Calculations on monoclinic Zn3CdSeS2Te [Cm] with r2SCAN+rVV10 (remark: doubtful: it includes the strain energy of another functional's geometry) yield an energy of mixing from CdZn3S3Te and CdZn3Se3Te in the Cm structure of 5.602 meV/atom.